Simulation summary

Formula & Symmetry & Case & Functional & r_min(K–N), charge state q = +2 [Å] & Distance of the K atom from the lattice site, charge +2 [Å] & r_min(K–N), charge state q = +1 [Å] & Distance of the K atom from the lattice site, charge +1 [Å] & r_min(K–N), charge state q = 0 [Å] & Distance of the K atom from the lattice site, charge 0 [Å] \\
\hline
ScAl7N8 & Cm, no. 8 & K on the Sc site (K_Sc), alloy with an ordered atomic arrangement & hybrid DFT (HSE06) & 2.31 & 0.04 & 2.30 & 0.06 & 2.28 & 0.22 \\